Simulation summary

Compound  Symmetry  Theory  Remark  Bulk modulus [GPa]
Mo3SiGe5  C2  MACE-MPA-0 (machine-learned potential)  -  186
intermetallic MnPd4Pt  C2/m  GGA-PBEsol  not the ground state  200
intermetallic Ca5Ag  P4/mmm  PET-OMAD-S (machine-learned potential)  -  21
intermetallic LaIrNi2  R3m  PET-OMat-S (machine-learned potential)  -  99
titanium tungsten nitride TiWN  I4_1md  PET-MAD-S 1.6 (machine-learned potential)  -  242
intermetallic La8AgCu2  C2/m  PET-MAD-S 1.6 (machine-learned potential)  -  32
tungsten ruthenium nickel silicide WRuNiSi3  R3m  GGA-PBEsol  -  197
tantalum vanadium nitride Ta2VN3  R32  GGA-PBEsol  -  357